Computed values

* KGeON in Pca2<sub>1</sub>, no. 29: DD-RSH-CAM with spin-orbit coupling computed DD-RSH-CAM minimum direct gap minus fundamental gap 0.01 eV
* Cd<sub>2</sub>HgSe<sub>2</sub>S in Cmc2<sub>1</sub>, no. 36: DD-RSH-CAM with spin-orbit coupling computed DD-RSH-CAM minimum direct gap minus fundamental gap 0.00 eV
* Ga<sub>2</sub>SrO<sub>4</sub> in C2, no. 5: DD-RSH-CAM with spin-orbit coupling computed DD-RSH-CAM minimum direct gap minus fundamental gap 0.00 eV
* Ga<sub>2</sub>GeTe in I-42d, no. 122: DD-RSH-CAM with spin-orbit coupling computed DD-RSH-CAM minimum direct gap minus fundamental gap 0.00 eV